Compound	Theory	Shortest distance to an B atom at the transition state of the lowest-barrier hop [Å]	Transition-state height above the clean surface's topmost atom, for the lowest-barrier hop [Å]	Bader charge at the saddle point of the lowest-barrier hop [e]	Hirshfeld spin moment (absolute value) of the diffusing adatom at the top of the lowest hopping barrier [μB]
B₁/h-BN monolayer (single adatom)	r2SCAN+rVV10	1.93	2.03	0.00	0.59